First-principles data

| compound | theory | length of the breaking Mo-C bond in the transition state [Å] | imaginary frequency of the transition state (magnitude, rigid slab) [1/cm] | net adsorbate charge at the transition state from Bader analysis [e] | ΔZPE‡ (forward) [eV] |
|---|---|---|---|---|---|
| scission of surface-bound Mo(CO)4 into surface-bound Mo(CO)3 and CO on Mo(110) | rev-vdW-DF2 | 2.65 | 179 | -3.37 | -0.03 |